compound  symmetry  system  functional  result
orthorhombic Au1 Sn1  Pnma  -  TM  DOS near E_F (about ±0.2 eV) 0.455 states/eV per atom
Pt1 Si2 Y3 Zn3  -  (10-10)-oriented slab, about 12 Å thick (on the ordered crystal's own axes), with Lu for the outermost Y  HSE12  DOS near E_F (about ±0.2 eV) 0.279 states/eV per atom
tetragonal C4 Nb1 Ta2 W1  P4mm  (110)-oriented surface, 6.6 Å film  PBEsol  DOS near E_F (about ±0.2 eV) 0.427 states/eV per atom
tetragonal Cu3 Rh1  I4/mmm  (100)-oriented surface, 3.7 Å film  r2SCAN+SOC  DOS near E_F (about ±0.2 eV) 0.740 states/eV per atom
monoclinic Al1 Co1 La1  C2/m  (010)-oriented surface, 6.6 Å film  WC  DOS near E_F (about ±0.2 eV) 0.829 states/eV per atom
rhombohedral Al1 C1 Mo2  R3m  (11-20)-oriented surface, 4.5 Å film  r2SCAN+SOC  DOS near E_F (about ±0.2 eV) 0.662 states/eV per atom
CaMgPd  Pnma  (100) surface, 14.5 Å film  vdW-DF3-opt1  DOS near E_F (about ±0.2 eV) 0.407 states/eV per atom
tetragonal Ag1 Ba2  I4/mmm  (110)-oriented surface, 11.5 Å film  HSEsol+SOC  DOS near E_F (about ±0.2 eV) 0.993 states/eV per atom
Zr2TaS6  C2/m  sheet, 2 layers  HSE06+D3(BJ)  DOS near E_F (about ±0.2 eV) 0.254 states/eV per atom
tetragonal Al3 Ir1 La1  I4mm  (100)-oriented surface, 6.4 Å film  HSE06  DOS near E_F (about ±0.2 eV) 0.503 states/eV per atom
BaRuZnP  -  (100) film, about 8 Å thick (on the ordered crystal's own axes)  r2SCAN  DOS near E_F (about ±0.2 eV) 0.494 states/eV per atom
trigonal Hf6 In2 N1  P-3m1  -  rev-vdW-DF2  DOS near E_F (about ±0.2 eV) 0.899 states/eV per atom
Al4 Ni1 Sc2 Si2  -  (001)-oriented slab, about 9 Å thick (on the ordered crystal's own axes)  HSE06  DOS near E_F (about ±0.2 eV) 0.489 states/eV per atom
Sr2InSn  Fm-3m  -  PBEsol  DOS near E_F (about ±0.2 eV) 0.670 states/eV per atom; mean Fermi velocity ⟨v_F⟩ 6.234 10⁵ m/s; VRH shear modulus G 16.09 GPa; Young's modulus (Voigt–Reuss–Hill average) 41.52 GPa; elastic stiffness constant C11 41.14 GPa; elastic stiffness constant C12 28.97 GPa
rhombohedral Cu1 Ga1 Sr2  R3m  (11-20)-oriented surface, 8.7 Å film  PBEsol  DOS near E_F (about ±0.2 eV) 0.905 states/eV per atom
monoclinic Co1 In1 Ti2  C2/m  (110)-oriented surface, 9.0 Å film  PBEsol  DOS near E_F (about ±0.2 eV) 0.905 states/eV per atom